DFT results

crystal & symmetry & theory & net magnetic moment μ [μB/atom] \\
\hline
Sc3RhO6 & R-3 & r2SCAN+rVV10 & 0.00 \\
CuTe2Br & P2_1/c & r2SCAN+D4 & 0.00 \\
AuClF & I-42d & rev-vdW-DF2 & 0.00 \\
Mg3Hf2Ta2S8 & P1 & r2SCAN meta-GGA & 0.00 \\